DFT results

TiTaAl4 (Amm2), (010) surface, 3.9 Å film by r²SCAN (remark: doubtful: it includes the strain energy of another functional's geometry) -> surface formation energy 1.96 J/m^2
bcc Mo(001) surface, 6.3 Å film by GGA-PBE (remark: doubtful: it includes the strain energy of another functional's geometry) -> surface formation energy 3.23 J/m^2 [observed: Mo (Im-3m): mean surface energy 1.96 J/m² (solid-vapor, at the melting point)]